- Y3Ir4Ge13 (Pm-3n, No. 223): DFT-r2SCAN number of 4p electrons per germanium atom in filled states 2.6, germanium 4p band centre (filled states only, Fermi level at zero) -3.77 eV
- Mg2Pt2ZnSi (Ibam, No. 72): DFT-r2SCAN number of 5d electrons per platinum atom in filled states 9.3, platinum 5d band centre (filled states only, Fermi level at zero) -3.97 eV, number of 3d electrons per zinc atom in filled states 10, zinc 3d band centre (filled states only, Fermi level at zero) -7.67 eV, number of 3p electrons per silicon atom in filled states 3.0, silicon 3p band centre (filled states only, Fermi level at zero) -5.12 eV